First-principles data

Compound	Symmetry	Case	Theory	Remark	Result
wurtzite AlN	P63mc	interstitial H next to interstitial H, charge 0, atom: Al with 1 H at 1.85 Å and 4 N at 1.88 to 1.93 Å, 1.8 Å from the defect	r²SCAN	-	ground-state Bader charge of Al 2.40 e; Bader charge difference Δq of Al (defective minus pristine crystal) 0.00 e
N on O's site in amorphous Ga-Zn oxide (Ga:Zn = 1:1)	-	at an O site originally bonded to Ga at 1.84 Å, Ga at 1.89 Å, Zn at 1.91 Å, Fermi level at the conduction band minimum, against ½N2 and ½O2	DD-PBE0	a learned potential made the glass; not checked against measurements, and a related check on crystals missed; one site in one model	defect formation energy E^f[X^q] for q = +1 6.41 eV; defect formation energy E^f[X^q] for q = -1 2.67 eV